First-principles data

The (110) surface plane of CoV10 (C2/m, monoclinic) (7.7 Å thick layer) was studied in PBEsol, where its vacuum work function equals 4.08 eV.

The (010) surface plane of Au3In2Sn (P21/m, monoclinic) (3.8 Å thick layer) was studied in PBEsol, where its vacuum work function equals 4.20 eV.

Within HSE06, the (11-20) surface of TiTaW (P3m1) (11.3 Å film) is found to have a vacuum work function of 4.82 eV.

The (110) surface plane of MoO4Zr (I41/amd, tetragonal) (3.5 Å thick layer) was studied in PBEsol (remark: doubtful), where its vacuum work function equals 3.50 eV.

The (010) surface of Ag2Al (P21/m) (7.5 Å film) was studied in LDA, where its vacuum work function equals 4.52 eV.

The (001) surface of AuBi (Fddd) (11.6 Å film) was studied in r2SCAN+SOC, where its vacuum work function equals 4.52 eV.

The (10-11) surface of Co2CuSn4 (R-3m) (10.5 Å film) was studied in HSE06, where its vacuum work function equals 4.37 eV.

The (001) surface plane of Au3In2Pd6Sb (Immm, orthorhombic) (6.4 Å thick layer) was studied in r2SCAN, where its vacuum work function equals 4.63 eV.

Within PBEsol, the (11-20) surface plane of SbSc2Se (P-6m2, hexagonal) (9.8 Å thick layer) is found to have a vacuum work function of 3.93 eV.

A neutral vacancy on the Ge sublattice in a sheet of AlGeTe3 (40-atom supercell) was studied in r2SCAN+D3(BJ), where its vacuum work function equals 5.62 eV.

Within PBEsol, the (11-20) surface of RhNi2Te6 (P-31m) (13.4 Å film) is found to have a vacuum work function of 4.80 eV.

Within vdW-DF3-opt2, the (101) surface plane of Pt2RhZn3 (P4/mmm, tetragonal) (11.4 Å thick layer) is found to have a vacuum work function of 4.90 eV.

Within WC, a (101) film of Zr6C2N (about 10 Å thick ({301} on the underlying tetragonal axes), with Ge for the outermost C) is found to have a vacuum work function of 4.65 eV.

A sheet of MoReS3Te (Pm) (1 layer) was studied in vdW-DF2 (remark: doubtful), where its vacuum work function equals 4.19 eV.

The (100) surface of Sc5Co2In4 (Pbam) (7.5 Å film) was studied in r2SCAN, where its vacuum work function equals 3.71 eV.

The (010) surface plane of Mg2Pd3Pt (Cmmm, orthorhombic) (6.1 Å thick layer) was studied in HSEsol, where its vacuum work function equals 4.34 eV.